Within r2SCAN ΔSCF on r2SCAN+rVV10 geometries, a C atom (in a molecule with no bond to the surface; bonded to 2 H, N and C; one of 4 alike) of intact adsorbed Zr(NEtMe)4 on α-cristobalite SiO2(101) with 2.4 OSiMe3 and 2.4 OH per nm² (coverage 0.61 per nm²) (remark: its lab check passed, but had no case like this; one of several forms of this termination) is found to have a core-level C 1s binding energy (from the vacuum level of the adsorbate-free surface, calibrated to one measured line) of 290.18 eV. A C atom (bonded to O and Co) of intact adsorbed CoCp(CO)2 on clean (1̄11) face of HfO₂ in the monoclinic phase (areal coverage of 0.76 per square nanometer) was studied in r2SCAN ΔSCF on r2SCAN+rVV10 geometries (remark: its lab check passed, but had no case like this; less sure, as electrons probably drifted into a level that the hole pulls down), where its core-level C 1s binding energy (from the vacuum level of the adsorbate-free surface, calibrated to one measured line) equals 291.58 eV. A C atom (in C12H31MoN4; bonded to 3 H and C; one of 6 alike) of reacted Mo(NtBu)2(NMe2)2 (turned into C12H31MoN4 (with H from the slab, on O)) on a-Al₂O₃ with OH coverage of 7.2 nm⁻² (areal coverage of 0.45 per square nanometer) was studied in r2SCAN ΔSCF on r2SCAN+rVV10 geometries (remark: its lab check passed, but had no case like this; one small patch, and a learned potential made the glass; the surface is metastable, as it has a lower form; other products may be lower), where its core-level C 1s binding energy (from the vacuum level of the adsorbate-free surface, calibrated to one measured line) equals 290.40 eV.